At the HSE06 hybrid DFT level, ScGeS3 in P-31m shows a calculated band gap Eg of 1.75 eV.

At the HSE06 hybrid DFT level, MgV2F6 in C2/m shows a calculated band gap Eg of 3.91 eV.

According to r2SCAN+D4, Hg2RaPo3 in Cmcm has a calculated band gap Eg of 0.00 eV.

At the HSE06 hybrid DFT level, Al4Ga2Sb3As3 in I-42d shows a calculated band gap Eg of 1.67 eV.

According to r2SCAN meta-GGA, Ca2TeF2 in P-3m1 has a calculated band gap Eg of 1.88 eV.

According to r2SCAN meta-GGA, WSc6O12 in R-3 has a calculated band gap Eg of 3.63 eV.

According to r2SCAN meta-GGA, TaHfN2 in R-3m has a calculated band gap Eg of 0.00 eV.

According to HSE06 hybrid DFT, IrPtTeSe3 in Pnma has a calculated band gap Eg of 0.74 eV.

According to HSE06 hybrid DFT, HgMgTe2 in R3m has a calculated band gap Eg of 1.03 eV.

At the r2SCAN meta-GGA level, Pd5SbTe4 in R-3m shows a calculated band gap Eg of 0.00 eV.

At the HSE06 hybrid DFT level, CSe2 in Cmce shows a calculated band gap Eg of 2.47 eV.

According to HSE06 hybrid DFT, RuBa3OH6 in P4/mbm has a calculated band gap Eg of 0.00 eV.

At the r2SCAN meta-GGA level, Co3Sn4Ge3 in Im-3m shows a calculated band gap Eg of 0.00 eV.

According to DFT (PBEsol), Mg2Ca in Fd-3m has a calculated band gap Eg of 0.00 eV.

According to HSE06 hybrid DFT, PbAg4Li2Br8 in C2/m has a calculated band gap Eg of 2.52 eV.

At the G0W0 with spin-orbit coupling level, W2SiS6 in P-3m1 shows a calculated band gap Eg of 1.25 eV.